Computed values

| compound | symmetry | method | tuned short-range exact-exchange admixture [%] | Wannier function spread (tuning orbital) [Å²] |
|---|---|---|---|---|
| ordered Hf0.75Zr0.25O2 | P-1 | an optimally tuned hybrid (PBE-based) | 27.4 | 1.06 |